First-principles data

With r²SCAN, we obtain for B2 MnNi a largest atomic magnetic moment of 3.78 Bohr magnetons, a volume magnetization μ$_{0M}$ of 2.25 T, an absolute DOS spin polarization at E$_{F}$ of 39 % and an energy by which FM order is favored over the best competing order of 125 meV per magnetic atom.

With r2SCAN+U+rVV10, we obtain for RbCrCl$_{3}$ (Imma) a largest atomic magnetic moment of 3.44 Bohr magnetons, a volume magnetization μ$_{0M}$ of 0.00 T and an energy by which FM order is favored over the best competing order of -55 meV per magnetic atom.

With HSE, we obtain for KTcO(AsO$_{4}$) (C2/c) a largest atomic magnetic moment of 1.50 Bohr magnetons and a volume magnetization μ$_{0M}$ of 0.00 T.

Calculations on Fe$_{2}$(OH)$_{3}$Br (Pm) with r2SCAN+rVV10 yield a largest atomic magnetic moment of 3.43 Bohr magnetons, a volume magnetization μ$_{0M}$ of 0.00 T and an energy by which FM order is favored over the best competing order of -3 meV per magnetic atom.